Compound; Theory; Remark; Dissociation energy (T = 0 K) [eV]
gas-phase cleavage of the parent ion RhClBr2⁺ into the fragment ion RhClBr⁺ and atomic Br; ωB97M-V//ωB97X-D3(BJ); "not checked against measurements; a ground state's spin is unsure; the ion may have a lower form"; 1.59
gas-phase dissociation SnMe2Br2⁻ → SnMe2Br⁻ + Br; ωB97M-V//ωB97X-D3(BJ); not checked against measurements; 2.36